DFT results

formula	system	theory	remark	O 1s BE (vs. E_vac of the adsorbate-free surface, one-point calibration to experiment) [eV]	O 1s core-level shift with respect to the substrate line [eV]
amorphous SiO2 with 4.1 OH per nm²	O atom (bonded to C and Hf, and to Si of the surface) of intact adsorbed Hf(OMe)4, coverage 0.69 per nm²	HSE06 ΔSCF on r²SCAN+rVV10 geometries	its lab check passed, but had no case like this; one small patch, and a learned potential made the glass; the surface is metastable, as it has a lower form	538.04	-0.13